Calculated properties

Q: What does LDA give for Mg4CuGa in I422 (+3% biaxial strain in the (100) plane)?
A: The cell volume per atom is 18 A^3/atom.

Q: What does r2SCAN give for hexagonal KBeP in P$\bar{6}$m2 (remark: without LO-TO splitting)?
A: The highest-frequency Γ mode without LO–TO splitting is 604 cm^-1.

Task: estimate the HSE06 result for Mg3In2O6 in R3m.
Answer: calculated energy band gap 2.9 eV

Q: What does LDA give for Mo2S2SeTe in P3m1?
A: The ΔH$_{f}$ is -0.6 eV per atom.

Q: What does PBEsol give for Cs4RbAgO2Te in P4/mmm (remark: doubtful)?
A: The average electronic part of the relative permittivity is 3.742 and the zero-frequency electronic refractive index (directional average) is 1.934.

Q: What does HSEsol give for monoclinic CuAg$_{3}$O$_{2}$ in C2/m?
A: The cell volume per atom is 15 A^3/atom.

Q: What does PBEsol give for orthorhombic TiTa$_{2}$Mo$_{3}$ in Cmm2?
A: The longitudinal sound speed in the polycrystalline material is 5.133 km/s, the aggregate shear-wave velocity V$_{S}$ is 2.485 km/s and the elastic Debye temperature θ$_{D}$ is 328.8 K.

Q: What does AM05 give for tetragonal V$_{2}$AgCu in P4mm?
A: The ΔH$_{f}$ is 0.2 eV per atom.

As measured, AlN (phase not stated) has a band gap of 6.2 eV (extrapolated to 0 K, Varshni fit).
Q: What does PBEsol+D3(BJ) give for tetragonal AlN (aluminium nitride) in P4$_{2}$/mnm?
A: The calculated energy band gap is 4.0 eV.

Task: estimate the r2SCAN result for cubic Ra$_{2}$LaAsO$_{6}$ in Fm$\bar{3}$m (remark: without LO-TO splitting).
Answer: highest-frequency Γ mode without LO–TO splitting 702 cm^-1

Q: What does PBEsol+SOC give for cubic La$_{3}$CSb in Pm$\bar{3}$m?
A: The calculated energy band gap is 0.0 eV.

Q: What does r2SCAN give for Ga6AlSb7 in I-4m2?
A: The electron effective mass is 0.03 mₑ.

Q: What does LDA+SOC give for cubic AgSeF$_{6}$ in Fm$\bar{3}$m (lattice parameters set to AgTeF$_{6}$ values)?
A: The calculated energy band gap is 0.0 eV.

Task: estimate the DD-RSH-CAM result for Al2NP in Pmc21 (at 8 GPa).
Answer: calculated smallest direct gap 1.644 eV

Q: What does r2SCAN give for tetragonal ordered NaBa$_{0.5}$Sr$_{0.5}$Sb in P$\bar{4}$m2?
A: The static dielectric constant κ is 10.

Q: What does TM give for tetragonal ScPtCd in I4mm?
A: The density of electronic states g(E) within roughly 0.2 eV on either side of the Fermi level is 0.310 states/eV per atom and the mean carrier speed at the Fermi energy is 5.485 10⁵ m/s.

Task: estimate the PBEsol result for MgZn2Al3 in Cmmm (on the lattice of MgZn2Ga3).
Answer: nearest-neighbor distance averaged over all atoms 2.808 angstrom and ⟨d⟩ from the Al site to its 12 NNs 2.859 angstrom

Q: What does r2SCAN give for tetragonal Ba$_{2}$IrZnN in P4/mmm?
A: The calculated energy band gap is 0.0 eV.

Experimentally, Y2O3 (C2/m) has a refractive index of 1.97 (B, at 589 nm). Experimentally, Y2O3 (Ia-3) has an electronic permittivity of 3.64.
Task: estimate the r²SCAN+D3(BJ) result for monoclinic yttrium(III) oxide in C2/m.
Answer: average electronic part of the relative permittivity 4.035 and zero-frequency electronic refractive index (directional average) 2.009

Task: estimate the PET-OMat-S (machine-learned potential) result for tetragonal Mn$_{6}$FeCoNi$_{4}$ in I4/mmm.
Answer: aggregate shear-wave velocity V$_{S}$ 2.798 km/s and elastic Debye temperature θ$_{D}$ 406.9 K

Q: What does PBEsol give for ScIrRh6 in Fm-3m?
A: The density of electronic states g(E) within roughly 0.2 eV on either side of the Fermi level is 0.888 states/eV per atom, the G$_{VRH}$ is 157.2 GPa, the E$_{VRH}$ is 394.6 GPa, the c$_{11}$ is 416.0 GPa, the c$_{12}$ is 194.1 GPa and the c$_{44}$ is 198.6 GPa.

Task: estimate the PET-OMat-S (machine-learned potential) result for V$_{2}$CSn MAX phase in P6$_{3}$/mmc (remark: without LO-TO splitting).
Answer: highest-frequency Γ mode without LO–TO splitting 638 cm^-1

Q: What does r2SCAN give for tetragonal V$_{2}$Si in I4/mcm?
A: The ΔH$_{f}$ is -0.5 eV per atom.

Q: What does rVV10 give for rhombohedral Cu$_{2}$ZrCl$_{6}$ in R3?
A: The cell volume per atom is 23 A^3/atom.